First-principles data

According to PBEsol, Sn substituting for Bi in Pd₃AuBi₂Sb₆ in R3̄ (1-in-8 replacement) has a ΔE_sub of -0.20 eV. According to PBEsol, a neutral S-on-Se antisite defect in ordered PbS₀.₂₅Se₀.₂₅Te₀.₅ in Pm (vs. pure elements, 32 atoms/cell) has a formation energy E_f of 0.07 eV. According to r2SCAN, a neutral B interstitial in Ta₅NbMo₆ in Immm (24-site supercell) has a density of states within about 0.4 eV of the Fermi energy of 0.623 states/eV per atom. At the r2SCAN level, CaPdGe in P21/c shows a density of states within about 0.4 eV of the Fermi energy of 0.371 states/eV per atom. At the HSE06 level, F substituting for O (site 2 of 2) in Ca5CoO6 in C2/m (1 in 18) (remark: doubtful) shows a calculated width of the largest electronic gap close to EF of 1.179 eV. According to HSE06@PBE, Mg3ZnGe2Si2O12 in P1 has a calculated electronic band gap of 5.09 eV. According to HSE06, As substituting for P in paraelectric SnPS₃ (1-in-8 replacement) (remark: doubtful: the cells may differ in a second way, such as a distortion that only some of them made, so their differences needn't come from the stated change) has a calculated width of the largest electronic gap close to EF of 2.865 eV and a calculated energy separation between the highest filled and lowest empty states of 2.865 eV. At the r2SCAN level, ZrTa₅Mo₆ in Immm shows an average volume per atom of 16.9 Å³/atom. At the PBEsol level, Ta substituting for Hf (15-fold site) in Hf₃AlN in Cmcm (1-in-18 replacement) shows a density of states within about 0.4 eV of the Fermi energy of 0.484 states/eV per atom. At the HISS level, the Co₃Pt₄Ni(100) surface in I4/mmm (thickness t = 5.7 Å) shows a density of states within about 0.2 eV of the Fermi energy of 0.300 states/eV per atom, a spin polarisation of the electronic states near the Fermi level of -17.58 % and a maximum spin magnetic moment on a single atom of 2.690 Bohr magnetons. According to HSE06, Cl substituting for Te (3-fold site) in a sheet of diarsenic tritelluride (with 16.7% chlorine) has a calculated energy separation between the highest filled and lowest empty states of 0.000 eV. According to r2SCAN, VNi2Ga in P4/mmm has a density of states within about 0.2 eV of the Fermi energy of 0.913 states/eV per atom and a ⟨vF⟩ of 3.232 10⁵ m/s. According to r2SCAN, Ti₂MnIr₂CoAl₂ in P4̄m2 (remark: doubtful: the run may have ended in a false, metastable or unconverged electronic or spin state) has a spin polarisation of the electronic states near the Fermi level of -11.19 %. According to HSE06, the Ag₂GeTe₃(100) surface in Imm2 (thickness t = 8.9 Å) (remark: doubtful: it includes the strain energy of another functional's geometry) has a specific surface energy of 0.16 J m-2. According to PET-OMAD-S (machine-learned potential), a neutral S vacancy defect (site 3 of 4) in NbSnPt₂S₈ in C2/m (vs. pure elements, 24 atoms/cell) (remark: doubtful: it includes the strain energy of another functional's geometry) has a formation energy E_f of 2.09 eV. At the r2SCAN level, Sb substituting for As (site 5 of 6) in Ga₅BAs₆ in P1 (1-in-24 replacement) shows a ΔE_sub of 0.04 eV. At the PBEsol level, the FePd₃Cu(001) surface in Cmcm (thickness t = 3.9 Å) shows an average nearest-neighbour interatomic distance of 2.494 Å, a z_max − z_min of the slab's atomic positions of 2.097 Å and a shortest interatomic contact of 2.441 Å. At the optPBE-vdW level, a neutral Ru vacancy defect in Ru₂CuZn₉ in P4/mmm (48-site supercell) shows a density of states within about 0.4 eV of the Fermi energy of 0.399 states/eV per atom. At the r2SCAN level, Ca substituting for Sr in SrPt₄Ga₂Al in R3̄m (1-in-4 replacement) shows a density of states within about 0.4 eV of the Fermi energy of 0.345 states/eV per atom. According to PBEsol, NaLiBe2P2 in P-3m1 has an electron effective mass m* of 0.40 m₀. At the MACE-MPA-0 (machine-learned potential) level, Y8Ag2Ga in C2/m (remark: without LO-TO splitting) shows a highest phonon wavenumber at q = 0 (without LO–TO splitting) of 154 1/cm. At the PBEsol level, a neutral Bi-on-Sn antisite defect in CuSnBi in F4̄3m (vs. pure elements, 24 atoms/cell) shows a formation energy E_f of 0.24 eV. According to r2SCAN+D3(BJ), Pb₄O₇Br in P1 (middle dopant–dopant configuration) (remark: doubtful: it includes the strain energy of another functional's geometry) has a pairwise interaction energy ΔE_int (positive = repulsive) of -0.039 eV. According to PBEsol, Cs₃K₃TeS₂Se₃ in R3 has a calculated electronic band gap of 0.86 eV.